Calculated properties

interstitial H in amorphous In-Ga-Zn oxide (In:Ga:Zn = 1:3:2) (Fermi level at the conduction band minimum, against ½H2) was studied in HISS (remark: a learned potential made the glass; not checked against measurements), where its standard deviation over samples of the formation energy at the most stable site (charge +1) equals 0.17 eV and its standard deviation over samples of the formation energy at the most stable site (charge -1, counting only the hydride at -1) equals 0.18 eV.

Within r²SCAN, an O vacancy in amorphous InGaZnO4 (cooled at 3 K/ps) (Fermi level at the conduction band minimum, against ½O2) (remark: a learned potential made the glass; not checked against measurements) is found to have a standard deviation over samples of the formation energy at the most stable site (charge +2) of 0.26 eV and a standard deviation over samples of the formation energy at the most stable site (charge 0) of 0.14 eV.

oxygen vacancy in amorphous mixed In–Ga oxide, metal ratio In:Ga = 3:1 (Fermi level at the conduction band edge, relative to ½O2) was studied in DD-PBE0 (remark: a learned potential made the glass; not checked against measurements), where its standard deviation over samples of the formation energy at the most stable site (charge +2) equals 0.24 eV and its standard deviation over samples of the formation energy at the most stable site (charge 0) equals 0.12 eV.

amorphous indium gallium oxide (In:Ga = 1:1 in atomic ratio) with interstitial hydrogen (Fermi level at the conduction band edge, relative to ½H2) was studied in r²SCAN (remark: a learned potential made the glass; not checked against measurements), where its standard deviation over samples of the formation energy at the most stable site (charge +1) equals 0.11 eV and its standard deviation over samples of the formation energy at the most stable site (charge -1, counting only the hydride at -1) equals 0.17 eV.

Within HISS, oxygen vacancy in amorphous mixed In–Zn oxide, metal ratio In:Zn = 1:5 (Fermi level at the conduction band edge, relative to ½O2) (remark: a learned potential made the glass; not checked against measurements) is found to have a standard deviation over samples of the formation energy at the most stable site (charge +2) of 0.26 eV and a standard deviation over samples of the formation energy at the most stable site (charge 0) of 0.23 eV.

missing oxygen atom in amorphous In-Ga-Zn oxide with In, Ga and Zn in the atomic ratio 1:3:6 (Fermi level at the conduction band edge, relative to ½O2) was studied in HSE (remark: a learned potential made the glass; not checked against measurements), where its standard deviation over samples of the formation energy at the most stable site (charge +2) equals 0.24 eV and its standard deviation over samples of the formation energy at the most stable site (charge 0) equals 0.14 eV.

missing oxygen atom in amorphous In-Ga-Zn oxide with In, Ga and Zn in the atomic ratio 3:2:1 (Fermi level at the conduction band edge, relative to ½O2) was studied in DD-PBE0 (remark: a learned potential made the glass; not checked against measurements), where its standard deviation over samples of the formation energy at the most stable site (charge +2) equals 0.24 eV and its standard deviation over samples of the formation energy at the most stable site (charge 0) equals 0.36 eV.

Within DD-PBE0, amorphous indium zinc oxide (In:Zn = 1:3 in atomic ratio) with interstitial hydrogen (Fermi level at the conduction band edge, relative to ½H2) (remark: a learned potential made the glass; not checked against measurements) is found to have a standard deviation over samples of the formation energy at the most stable site (charge +1) of 0.24 eV and a standard deviation over samples of the formation energy at the most stable site (charge -1, counting only the hydride at -1) of 0.08 eV.

interstitial H in amorphous In-Ga oxide (In:Ga = 1:5) (Fermi level at the conduction band minimum, against ½H2) was studied in HSE06 (relaxed in HSE06) (remark: a learned potential made the glass; not checked against measurements), where its standard deviation over samples of the formation energy at the most stable site (charge +1) equals 0.20 eV and its standard deviation over samples of the formation energy at the most stable site (charge -1, counting only the hydride at -1) equals 0.22 eV.

Within HISS, H at an interstitial site in amorphous In-Ga-Zn oxide (In:Ga:Zn = 1:4:1 at. ratio) (Fermi level at the conduction band edge, relative to ½H2) (remark: a learned potential made the glass; not checked against measurements) is found to have a standard deviation over samples of the formation energy at the most stable site (charge +1) of 0.20 eV and a standard deviation over samples of the formation energy at the most stable site (charge -1, counting only the hydride at -1) of 0.29 eV.

H at an interstitial site in amorphous In-Ga-Zn oxide (In:Ga:Zn = 2:1:2 at. ratio) (Fermi level at the conduction band edge, relative to ½H2) was studied in HISS (remark: a learned potential made the glass; not checked against measurements), where its standard deviation over samples of the formation energy at the most stable site (charge +1) equals 0.20 eV and its standard deviation over samples of the formation energy at the most stable site (charge -1, counting only the hydride at -1) equals 0.19 eV.

Within HSE06 (relaxed in HSE06), amorphous indium zinc oxide (In:Zn = 2:1 in atomic ratio) with interstitial hydrogen (Fermi level at the conduction band edge, relative to ½H2) (remark: a learned potential made the glass; not checked against measurements) is found to have a standard deviation over samples of the formation energy at the most stable site (charge +1) of 0.20 eV and a standard deviation over samples of the formation energy at the most stable site (charge -1, counting only the hydride at -1) of 0.21 eV.

interstitial H in amorphous In-Ga-Zn oxide (In:Ga:Zn = 4:2:3) (Fermi level at the conduction band minimum, against ½H2) was studied in HSE (remark: a learned potential made the glass; not checked against measurements), where its standard deviation over samples of the formation energy at the most stable site (charge +1) equals 0.13 eV and its standard deviation over samples of the formation energy at the most stable site (charge -1, counting only the hydride at -1) equals 0.38 eV.

Within HSE, amorphous gallium zinc oxide (Ga:Zn = 1:5 in atomic ratio) with interstitial hydrogen (Fermi level at the conduction band edge, relative to ½H2) (remark: a learned potential made the glass; not checked against measurements) is found to have a standard deviation over samples of the formation energy at the most stable site (charge +1) of 0.13 eV and a standard deviation over samples of the formation energy at the most stable site (charge -1, counting only the hydride at -1) of 0.30 eV.

Within HSE06 (relaxed in HSE06), H at an interstitial site in amorphous In-Ga-Zn oxide (In:Ga:Zn = 2:1:3 at. ratio) (Fermi level at the conduction band edge, relative to ½H2) (remark: a learned potential made the glass; not checked against measurements) is found to have a standard deviation over samples of the formation energy at the most stable site (charge +1) of 0.16 eV and a standard deviation over samples of the formation energy at the most stable site (charge -1, counting only the hydride at -1) of 0.15 eV.

Within DD-PBE0, interstitial H in amorphous Ga-Zn oxide (Ga:Zn = 1:1) (Fermi level at the conduction band minimum, against ½H2) (remark: a learned potential made the glass; not checked against measurements) is found to have a standard deviation over samples of the formation energy at the most stable site (charge +1) of 0.08 eV and a standard deviation over samples of the formation energy at the most stable site (charge -1, counting only the hydride at -1) of 0.32 eV.